DFT results

Within GGA-PBEsol, AgMg2NiSb2 (space group P-4m2, no. 115) is found to have a density of states within about 0.4 eV of the Fermi energy of 0.286 states/eV per atom, a GH of 38.47 GPa, an isotropic Young's modulus in the Voigt–Reuss–Hill (VRH) scheme of 99.08 GPa, a Γ-point frequency of the computational cell's topmost phonon branch of 245.2 cm⁻¹, a Voigt-Reuss-Hill Poisson ratio ν_VRH of 0.288 and a polycrystalline longitudinal sound velocity of 4.535 km s⁻¹.
rock salt LaP was studied in r2SCAN meta-GGA, where its density of states within about 0.4 eV of the Fermi energy equals 0.136 states/eV per atom.